First-principles data

Crystal	Space group	Method	C33 [GPa]	C44 [GPa]	ν_H	Longitudinal sound speed in the polycrystalline material [km s⁻¹]	Polycrystalline shear wave velocity [km s⁻¹]	θ_D from the mean sound velocity [K]
Y3Si2	P4/mbm	DFT (PBEsol)	115.3	67.08	0.244	5.613	3.266	379.5